PdCuGa2 in Fm-3m / SevenNet-0 (machine-learned potential) / atomic volume: 14.5 Å^3/atom
SrAg2Se2 in P-3m1 / HSE / formation energy from the elements: -1.03 eV per atom
V2TiMoSi4 in Pmm2 / GGA-PBEsol / lowest optical phonon frequency at Γ (imaginary shown as negative): 123.6 cm⁻¹
Sc2Ru3Pt in R-3m / SevenNet-l3i5 (machine-learned potential) / formation energy from the elements: -0.56 eV per atom
Zn2ScPd2 in C2/m / r²SCAN / density: 8.145 g/cm^3 / avg. NN distance rNN: 2.618 Å / a-axis length: 7.698 Å / lattice parameter b: 4.500 Å / length of lattice vector c: 4.922 Å / lattice parameter β (conventional cell): 111.7 °
Ba2Cu3AgO4 in C2/m, -2% uniaxial strain along [010] / GGA-PBEsol / atomic volume: 16.4 Å^3/atom
Y2Sc2O in P4/mmm / BEEF-vdW / C33: 142.9 GPa / C44: 57.17 GPa / νH: 0.241 / longitudinal acoustic velocity (polycrystalline average): 5.403 km/s / polycrystalline shear wave velocity: 3.157 km/s / Debye temperature ΘD from the average sound velocity: 372.6 K
KIn2TaSe4 in I-42m / GGA-PBEsol / calculated band gap: 1.49 eV